Simulation summary

Crystal, Space group, Theory, Calculated E_gap [eV]
Cr₂KO₄, P2₁/m, r2SCAN+U, 0.00
HgKCs₃Se₃, P6̄2c, HSE06, 2.40
IrPS, Pca21, HSE06, 2.54
NbMnGe, P-62m, r2SCAN, 0.00